First-principles data

cubic HgZn3S4 [P-43m, no. 215] by r2SCAN + spin-orbit coupling => spin-orbit split-off energy 0.053 eV, hole-band spin splitting 0.00 meV, conduction-band spin splitting 0.00 meV
tetragonal ZrRh2Cu [P4/mmm, no. 123] by DFT-r2SCAN => mean atomic volume 15 Å³/atom